First-principles data

Task: estimate the MS1 result for CsRb2KH4 in P4/mmm.
Answer: formation energy from the elements -0.25 eV/atom

Q: What does SCAN give for BaAu3Ag2 in P6/mmm?
A: The density of states within about 0.2 eV of the Fermi energy is 0.501 states/eV per atom.

Task: estimate the PBEsol result for CuNbRh2 in No. 123 (on the lattice of ZrRh2Cu).
Answer: basal-plane resistivity due to electron-phonon scattering at 300 K 13.67 μΩ-cm, 300 K lattice-scattering resistivity along c 15.86 μΩ-cm, electron-phonon coupling strength λ 0.183 and 300 K electron mean free path 17.98 nm

Q: What does HSE06 give for ZrTi4VN6 in P3m1?
A: The density of states within about 0.4 eV of the Fermi energy is 0.346 states/eV per atom.

Task: estimate the WC result for HfNbTi2C4 in P2/m.
Answer: computed bandgap 0.00 eV

Task: estimate the HSE06 result for MoNi2 in No. 15.
Answer: computed bandgap 0.00 eV

Task: estimate the LDA result for In2Sn in No. 12.
Answer: computed bandgap 0.00 eV

Task: estimate the LDA result for Br6Li2PRb in No. 148.
Answer: directionally averaged hole effective mass (harmonic mean) 2.018 m₀